First-principles data

hybrid DFT (HSE06) run on Ta4W5 [P-3m1], (10-10) surface, 3.9 Å film finished: computed electronic band gap = 0.00 eV
hybrid DFT (HSE06) run on K₂Ag₂GeSe₄ [Fddd, No. 70], (010) facet, 10.2-Å-thick slab finished: computed electronic band gap = 2.38 eV [observed: bulk K2Ag2GeSe4 (orthorhombic): band gap 2.0 eV]
hybrid DFT (HSE06) run on Mg₄Sc₅Rh [P4/mmm, No. 123], (101) facet, 9.6-Å-thick slab finished: computed electronic band gap = 0.00 eV
DFT (PBEsol) run on Sr₃As₂ [P3̄m1, No. 164] finished: computed electronic band gap = 0.56 eV
hybrid DFT (HSE06) run on Hf₂NiP [P2₁/m, No. 11], (010) facet, 5.3-Å-thick slab finished: computed electronic band gap = 0.00 eV
WC run on Sn₂Te₅ [C2/m, No. 12] finished: computed electronic band gap = 0.39 eV
HISS run on V₃Cr₄ [R3m, No. 160], (112̄0) facet, 8.1-Å-thick slab finished: computed electronic band gap = 0.00 eV
hybrid DFT (HSE06) run on Hf₅NbRu₆ [Immm, No. 71], (001) facet, 20.3-Å-thick slab finished: computed electronic band gap = 0.00 eV
hybrid DFT (HSE06) run on Pb₃Sn₂SeTe₄ [I4/mmm, No. 139] finished: computed electronic band gap = 0.33 eV
hybrid DFT (HSE06) run on CaPb₂Te₃ [P3̄m1, No. 164], (101̄0) facet, 11.8-Å-thick slab finished: computed electronic band gap = 1.42 eV
BLYP run on ordered ZrIn₀.₅Al₀.₅ [I4̄m2, No. 119] finished: computed electronic band gap = 0.00 eV
hybrid DFT (HSE06) run on Hf2TaAu [P4/mmm], (110) surface, 7.1 Å film finished: computed electronic band gap = 0.00 eV